Crystal & Symmetry & Theory & Formation enthalpy [eV atom⁻¹] \\
\hline
Mg$_2$PdSb & Fm$\bar{3}$m & r2SCAN & -0.36 \\